Computed values

hybrid DFT (HSE06) run on strontium titanate [#160] finished: calculated band gap = 3.37 eV [measured: SrTiO3 (perovskite, Pm-3m): band gap 3.25 eV (indirect)]
WC run on hcp yttrium, P = 4 GPa finished: density of states within about 0.2 eV of the Fermi level = 1.915 states/eV per atom, mean Fermi velocity = 2.596 10⁵ m/s
LDA+SOC run on rock-salt InN [Fm-3m] finished: density of states at the Fermi level = 0.015 states/eV per atom
PW91 run on AgAuIn2Pt4 [#123] (remark: doubtful: it includes the strain energy of another functional's geometry) finished: formation energy = -0.24 eV/atom